{"compound": "tetragonal VSnO₄(100)", "space_group": "I4₁md", "system": "9.8 Å film", "method": "r2SCAN+D3(BJ)-ATM", "specific surface energy [J/m²]": 0.89}
{"compound": "monoclinic Cu₂InGaSe₂Te₂(100)", "space_group": "C2", "system": "5.9 Å film", "method": "hybrid DFT (HSE06)", "specific surface energy [J/m²]": 0.48}